First-principles data

1. Ta<sub>2</sub>W<sub>3</sub>Ti<sub>2</sub> in No. 166, keeping the Ta<sub>2</sub>W<sub>3</sub>Mo<sub>2</sub> lattice: PBEsol bulk modulus 227 GPa
2. AgAlSe<sub>2</sub>O<sub>8</sub> in No. 12: SevenNet-0+D3(BJ) (machine-learned potential) bulk modulus 51 GPa
3. Zr5Tl in Amm2: PET-OMat-S (machine-learned potential) bulk modulus 92 GPa
4. NiCuAl<sub>4</sub> in No. 12: MACE-MPA-0 (machine-learned potential) bulk modulus 114 GPa